Calculated properties

r2SCAN predicts that Sc5AsO4 (Immm) has a density of electronic states g(E) within roughly 0.2 eV on either side of the Fermi level of 0.466 states/eV per atom, a Voigt–Reuss–Hill shear modulus of 79.09 GPa, a Young's modulus (Voigt–Reuss–Hill average) of 200.7 GPa, a Poisson's ratio (Hill) of 0.269, a longitudinal wave velocity of the polycrystalline aggregate of 7.335 km/s and a transverse wave speed c_T in a polycrystalline solid of 4.124 km/s.